Calculated properties

When the complex formed by substitutional Nb on the Zr site and substitutional Y on the Zr site in monoclinic zirconia (most favourable atomic arrangement for each defect charge) is calculated with HSE06 (remark: the supercell may bias an open shell's anisotropy; not checked against measurements), the linear strain dependence of the formation energy under in-plane biaxial tension on (001), defect charge -1, Fermi level pinned at the valence band edge is -112 meV/% and the rate of change of formation energy with axial tensile strain, stress applied along [100] only, charge -1, electron chemical potential at the valence band maximum is -61 meV/%.
When C on Si's site next to Sn on Si's site in alpha-quartz SiO2 (P3221) (in its lowest form at each charge) is calculated with DD-r²SCAN (remark: the supercell may bias an open shell's anisotropy; not checked against measurements), the linear strain dependence of the formation energy under in-plane biaxial tension on (001), defect charge +1, Fermi level pinned at the valence band edge is 29 meV/%, the strain derivative of the defect formation energy for uniaxial stress along [100] (tensile strain positive), charge state +1, EF at the VBM, minimum over defect orientations is -32 meV/% and the maximum strain derivative of the defect formation energy over orientations, uniaxial tension along [100], charge state +1, Fermi level at the VBM is 89 meV/%.
We ran DD-r²SCAN on the complex formed by substitutional La on the Ca site and substitutional Na on the Ca site in cubic calcium fluoride (Fm-3m, no. 225) (most favourable atomic arrangement for each defect charge) (remark: the supercell may bias an open shell's anisotropy; not checked against measurements) and found that its lower bound over defect orientations of the formation energy change per unit tensile biaxial strain in the (001) plane, charge +1, Fermi level at VBM is -144 meV/%, its max. slope of formation energy vs. (001) biaxial tensile strain across orientational variants of the defect, q = +1, EF = VBM is -81 meV/%, its strain derivative of the defect formation energy for uniaxial stress along [110] (tensile strain positive), charge state +1, EF at the VBM, minimum over defect orientations is -44 meV/% and its maximum strain derivative of the defect formation energy over orientations, uniaxial tension along [110], charge state +1, Fermi level at the VBM is -22 meV/%.
When the complex formed by substitutional Be on the Ga site and substitutional Cl on the O site in β-gallium oxide (most favourable atomic arrangement for each defect charge) is calculated with HSE06 (remark: the supercell may bias an open shell's anisotropy; not checked against measurements), the linear strain dependence of the formation energy under in-plane biaxial tension on (001), defect charge +1, Fermi level pinned at the valence band edge is -17 meV/% and the rate of change of formation energy with axial tensile strain, stress applied along [100] only, charge +1, electron chemical potential at the valence band maximum is -16 meV/%.
We ran DD-r²SCAN on the complex formed by substitutional Al on the Si site and a missing N atom in sinoite (disilicon dinitride oxide) (most favourable atomic arrangement for each defect charge) (remark: the supercell may bias an open shell's anisotropy; not checked against measurements) and found that its linear strain dependence of the formation energy under in-plane biaxial tension on (001), defect charge -1, Fermi level pinned at the valence band edge is -18 meV/% and its rate of change of formation energy with axial tensile strain, stress applied along [100] only, charge -1, electron chemical potential at the valence band maximum is -57 meV/%.
When a Fe interstitial in m-hafnium oxide (most favourable atomic arrangement for each defect charge) is calculated with DD-r²SCAN (remark: the supercell may bias an open shell's anisotropy; not checked against measurements), the linear strain dependence of the formation energy under in-plane biaxial tension on (001), defect charge +1, Fermi level pinned at the valence band edge is -103 meV/% and the rate of change of formation energy with axial tensile strain, stress applied along [100] only, charge +1, electron chemical potential at the valence band maximum is -30 meV/%.
When the complex formed by substitutional Mg on the Ga site and a missing Ga atom in gallium phosphide (most favourable atomic arrangement for each defect charge) is calculated with HSE06 (remark: the pair may not be bound; not checked against measurements), the lower bound over defect orientations of the formation energy change per unit tensile biaxial strain in the (001) plane, charge -4, Fermi level at VBM is 17 meV/%, the max. slope of formation energy vs. (001) biaxial tensile strain across orientational variants of the defect, q = -4, EF = VBM is 38 meV/%, the strain derivative of the defect formation energy for uniaxial stress along [110] (tensile strain positive), charge state -4, EF at the VBM, minimum over defect orientations is 7 meV/% and the maximum strain derivative of the defect formation energy over orientations, uniaxial tension along [110], charge state -4, Fermi level at the VBM is 23 meV/%.
When the complex formed by substitutional F on the O site and substitutional Si on the Y site in cubic yttrium oxide (most favourable atomic arrangement for each defect charge) is calculated with DD-r²SCAN (remark: the supercell may bias an open shell's anisotropy; not checked against measurements), the lower bound over defect orientations of the formation energy change per unit tensile biaxial strain in the (001) plane, charge -1, Fermi level at VBM is -92 meV/%, the max. slope of formation energy vs. (001) biaxial tensile strain across orientational variants of the defect, q = -1, EF = VBM is -6 meV/%, the strain derivative of the defect formation energy for uniaxial stress along [110] (tensile strain positive), charge state -1, EF at the VBM, minimum over defect orientations is -74 meV/% and the maximum strain derivative of the defect formation energy over orientations, uniaxial tension along [110], charge state -1, Fermi level at the VBM is 53 meV/%.